Calculated properties

C: diamond with 1 N, 2 Si and 1 H added, and 4 C removed, in charge state −1, structure 365061 was studied in our DFT code (PBEsol), where its E − E_initial equals 0.36 eV. Within r2SCAN, lead hafnate (R3c) is found to have a ρ of 10.11 g cm⁻³, an energy above the convex hull of competing phases of 18 meV per atom and a crystal binding energy relative to isolated atoms of 6.30 eV per atom. GaPt2K (P-3m1) was studied in r2SCAN, where its average volume per atom equals 27 Å³/atom. Within r²SCAN+rVV10, Pa3Al (I4/mmm) is found to have a ΔEf of -0.1 eV per atom. Pt2IrZr3Sc2 (Ama2) was studied in the learned potential PET-MAD (at r²SCAN's structures), where its formation energy predicted by a machine-learning potential equals -0.939 eV per atom, its ML-potential energy difference with respect to the mixture or the alternative candidate equals 49 meV per atom and its P_MLIP (DFT cell) equals 0.4 GPa. GaN doped to 10^15.3 cm⁻³ with magnesium, grown at 1250 °C in 10^−2 bar of hydrogen with the anion chemical potential a fraction 0.9 of the way from the anion-poor to the anion-rich limit, and subsequently annealed at 800 °C was studied in VASP (PBEsol) (remark: hydrogen from H2 or its compound with the anion, whichever gives it the lower chemical potential), where its acceptor binding energy equals 0.218 eV. BeCuLaAs2 (P3m1) was studied in r2SCAN, where its ρ equals 6.06 g cm⁻³, its crystal binding energy relative to isolated atoms equals 4.25 eV per atom and its total density of states (TDOS) at EF equals 0.034 per eV per atom. Within r²SCAN+rVV10, CsCl-type neptunium monotelluride is found to have a maximum local magnetic moment of 4.26 μ_B, a saturation magnetic polarisation Js of 1.03 T, an absolute spin polarisation at the Fermi level of 52 % and a magnetic energy difference ΔE = E_other − EFM (lowest-energy other order) of 123 meV per magnetic atom. Within r²SCAN+rVV10, Ti3ScSb (P4/nmm) is found to have an average volume per atom of 19 Å³/atom. Within PBE, fluorite-type purple plague is found to have a ΔEf of -0.4 eV per atom. As measured, AuAl2 (Fm-3m) has a formation enthalpy of -30.2 kcal/mol, or -0.437 eV/atom (298 K). Li3Cs4F7 (C2) was studied in r2SCAN, where its magnetic moment per atom equals 0.0 μ_B/atom. Within r2SCAN, Ru4SrKP4 (Cmmm) is found to have a magnetic moment per atom of 0.0 μ_B/atom. Within r2SCAN, Rb2KYF6 (P21/c) is found to have a magnetic moment per atom of 0.0 μ_B/atom. Within r2SCAN, a (10-17)-oriented PaRaN2 surface (R-3m) is found to have a work function of 2.2 eV. spinel zinc cobaltite was studied in r²SCAN+U, where its ΔEf equals -1.4 eV per atom. Within r²SCAN+rVV10, against HSE06's band edges, interstitial H in Cs2Pt3S4 (Fmmm) is found to have a depth of the donor charge transition level from the CBM of 0.96 eV, an EA − EV of 2.16 eV and an energy separation between the deepest defect level and the nearest band edge of 0.96 eV. Within r²SCAN+U ΔSCF, scaled to measurement, LiSrBr3 (Pnma) is found to have an est. lowest Eu(II) 4f-to-5d transition energy in absorption of 3.16 eV. Within PBE, NiAs-type niobium monosulfide is found to have a ΔEf of -1.0 eV per atom. Within r2SCAN, a (111)-oriented In2PtLi surface (Fm-3m) is found to have a work function of 3.5 eV. Co3LiO6 (C2/m) was studied in r²SCAN+U, where its maximum local magnetic moment equals 1.04 μ_B, its saturation magnetic polarisation Js equals 0.00 T and its magnetic energy difference ΔE = E_other − EFM (lowest-energy other order) equals -19 meV per magnetic atom. Within r2SCAN, Ir3Pt (R-3m) is found to have a magnetic moment per atom of 0.0 μ_B/atom. Cu3Se2 (P-42_1m) was studied in r2SCAN, where its ρ equals 6.68 g cm⁻³, its energy above the convex hull of competing phases equals -38 meV per atom, its crystal binding energy relative to isolated atoms equals 3.54 eV per atom and its total density of states (TDOS) at EF equals 0.77 per eV per atom. Measurements on Cu3Se2 (P-421m) find a density of 6.604 g/cm³ (umangite, X-ray density). Within r2SCAN, Al6TbCa (P-6m2) is found to have an average volume per atom of 20 Å³/atom. Within our DFT code (PBEsol), Si: silicon with 1 O and 3 H added, in charge state −1, structure 296ca3 is found to have an E − E_initial of -0.67 eV. Within the study of a defect in HSE06 (on r²SCAN+rVV10's structures), S on Cl's site in TlCl (Pm-3m) is found to have a depth of the defect donor level from the conduction band edge (HSE06 hybrid functional) of 1.91 eV and a defect acceptor charge transition level (CTL) relative to EV from the HSE06 hybrid functional of 0.83 eV. Within r²SCAN+rVV10, AuPbSn (P63mc) is found to have a ΔEf of -0.1 eV per atom. Within r²SCAN+rVV10, Tl2ZrB6O12 (R-3) is found to have a ρ of 4.88 g cm⁻³ and a crystal binding energy relative to isolated atoms of 6.49 eV per atom. Within RPBE, Cu3Ga/Ir(111) under −1% strain at 300 °C and 10000 Pa (remark: counted from water less hydrogen) is found to have an energy of adsorbed oxygen of 0.92 eV. a GaAs region 0.92 µm thick with a doping level of 1 × 10¹⁵ cm⁻³ was studied in VASP (PBE), where its VBR equals 22.4 V, its log₁₀ tunnelling current density at breakdown equals 2.82 A/cm², its impact ionisation threshold for electrons equals 2.63 eV, its e⁻ drift velocity at breakdown equals 0.551 10⁷ cm/s and its E(αp = 10⁴ cm⁻¹) equals 0.215 MV/cm. iron oxyfluoride (Pmmn) was studied in r²SCAN+rVV10, where its ΔEf equals -2.1 eV per atom. Within r2SCAN, AgInTe2 (I-42d) is found to have a ρ of 5.82 g cm⁻³, an energy above the convex hull of competing phases of -37 meV per atom and a crystal binding energy relative to isolated atoms of 2.83 eV per atom. In the lab, it shows a density of 6.12 g/cm³ (chalcopyrite, X-ray) and a cohesive energy of 2.68 eV per atom (heat of atomization). LiMgIrH6 (F-43m) was studied in r2SCAN, where its ΔEf equals -0.5 eV per atom.